an adlayer of NH2 on Si-terminated hexagonal MoSi2(10-11), 1.07 nm² cell
functional: r2SCAN+rVV10//rev-vdW-DF2
remark: not checked against measurements; the surface itself rearranges
adlayer formation energy per adsorbate at 7.5/nm², with gaseous NH$_{3}$ and H$_{2}$ as reference states: -0.91 eV
adlayer formation energy per adsorbate at 9.4/nm², with gaseous NH$_{3}$ and H$_{2}$ as reference states: -0.82 eV
adlayer formation energy per adsorbate at 11.2/nm², with gaseous NH$_{3}$ and H$_{2}$ as reference states: -0.77 eV
adlayer formation energy per adsorbate at 12.2/nm², with gaseous NH$_{3}$ and H$_{2}$ as reference states: -0.71 eV
adlayer formation energy per adsorbate at 13.1/nm², with gaseous NH$_{3}$ and H$_{2}$ as reference states: -0.60 eV

molybdenum (110) surface with adsorbed CH, cell cross-section 1.12 nm^2
functional: RPBE//rev-vdW-DF2
adlayer formation energy per adsorbate at 14.3/nm², with gaseous CH$_{4}$ and H$_{2}$ as reference states: 1.59 eV

adlayer of OH on Si-terminated TiSi$_{2}$(111) in the C54 phase, cell cross-section 1.36 nm^2
functional: optB88-vdW//rev-vdW-DF2
remark: not checked against measurements; the surface itself rearranges; at best metastable in rev-vdW-DF2; may be far too high, as forms that rebuild the surface were set aside
adlayer formation energy per adsorbate at 15.4/nm², with gaseous H$_{2}$O and H$_{2}$ as reference states: -1.15 eV
adlayer formation energy per adsorbate at 17.6/nm², with gaseous H$_{2}$O and H$_{2}$ as reference states: -1.07 eV

ruthenium (10-15) surface with adsorbed CH, cell cross-section 1.35 nm^2
functional: rev-vdW-DF2
adlayer formation energy per adsorbate at 13.3/nm², with gaseous CH$_{4}$ and H$_{2}$ as reference states: 0.88 eV
adlayer formation energy per adsorbate at 14.8/nm², with gaseous CH$_{4}$ and H$_{2}$ as reference states: 1.04 eV

adlayer of acac on Si-terminated CoSi2(111), 1.12 nm² cell, acac: acetylacetonate
functional: RPBE//rev-vdW-DF2
remark: not checked against measurements
mean energy of formation per adspecies at a surface density of 0.9 nm⁻², relative to CH$_{4}$(g), H$_{2}$O(g) and H$_{2}$(g): 6.24 eV
mean energy of formation per adspecies at a surface density of 1.8 nm⁻², relative to CH$_{4}$(g), H$_{2}$O(g) and H$_{2}$(g): 6.32 eV
mean energy of formation per adspecies at a surface density of 2.7 nm⁻², relative to CH$_{4}$(g), H$_{2}$O(g) and H$_{2}$(g): 6.60 eV

an adlayer of tmm on Ru/Si-terminated CsCl-type RuSi(110), 0.97 nm² cell, tmm: trimethylenemethane
functional: RPBE//rev-vdW-DF2
remark: not checked against measurements; the surface itself rearranges; a forced packing, past saturation
adlayer formation energy per adsorbate at 6.2/nm², with gaseous CH$_{4}$ and H$_{2}$ as reference states: 7.54 eV

adsorbed layer of P atoms on Rh(111), cell cross-section 1.01 nm^2
functional: rev-vdW-DF2
adlayer formation energy per adsorbate at 13.9/nm², with gaseous PH$_{3}$ and H$_{2}$ as reference states: -1.27 eV
adlayer formation energy per adsorbate at 15.9/nm², with gaseous PH$_{3}$ and H$_{2}$ as reference states: -1.09 eV

an adlayer of atomic Si on Ni(111), 0.85 nm² cell
functional: r2SCAN+rVV10//rev-vdW-DF2
remark: not checked against measurements; at best metastable in rev-vdW-DF2
adlayer formation energy per adsorbate at 15.3/nm², with gaseous SiH$_{4}$ and H$_{2}$ as reference states: -0.77 eV
adlayer formation energy per adsorbate at 16.5/nm², with gaseous SiH$_{4}$ and H$_{2}$ as reference states: -0.70 eV

C adlayer on the Al-terminated θ-CuAl$_{2}$(001) surface, cell cross-section 1.46 nm^2
functional: rev-vdW-DF2
remark: not checked against measurements; the surface itself rearranges; lies above a mixture of thinner and denser layers in rev-vdW-DF2
adlayer formation energy per adsorbate at 5.5/nm², with gaseous CH$_{4}$ and H$_{2}$ as reference states: 1.90 eV

an adlayer of CH on Ir(211), 1.09 nm² cell
functional: RPBE//rev-vdW-DF2
adlayer formation energy per adsorbate at 0.9/nm², with gaseous CH$_{4}$ and H$_{2}$ as reference states: 0.81 eV
adlayer formation energy per adsorbate at 3.7/nm², with gaseous CH$_{4}$ and H$_{2}$ as reference states: 0.92 eV
adlayer formation energy per adsorbate at 5.5/nm², with gaseous CH$_{4}$ and H$_{2}$ as reference states: 0.94 eV
adlayer formation energy per adsorbate at 7.3/nm², with gaseous CH$_{4}$ and H$_{2}$ as reference states: 1.05 eV
adlayer formation energy per adsorbate at 9.1/nm², with gaseous CH$_{4}$ and H$_{2}$ as reference states: 1.17 eV
adlayer formation energy per adsorbate at 11.0/nm², with gaseous CH$_{4}$ and H$_{2}$ as reference states: 1.29 eV

an adlayer of EtCp on Ni/Si-terminated NiSi(010) (axes b < a < c), 1.73 nm² cell
functional: rev-vdW-DF2
remark: not checked against measurements; lies above a mixture of thinner and denser layers in rev-vdW-DF2
adlayer formation energy per adsorbate at 4.0/nm², with gaseous CH$_{4}$ and H$_{2}$ as reference states: 6.46 eV

atomic Co overlayer on the Al-Co co-terminated (110) face of CoAl, cell cross-section 0.91 nm^2
functional: rev-vdW-DF2
remark: not checked against measurements
mean formation energy per adsorbate under Co-rich conditions (μ_Co of the bulk solid) at 17.6 nm⁻²: 0.28 eV

an adlayer of CH2CHCH2 on Si-terminated PtSi(011) (axes b < a < c), 1.58 nm² cell
functional: r2SCAN+rVV10//rev-vdW-DF2
remark: not checked against measurements
adlayer formation energy per adsorbate at 6.3/nm², with gaseous CH$_{4}$ and H$_{2}$ as reference states: 2.75 eV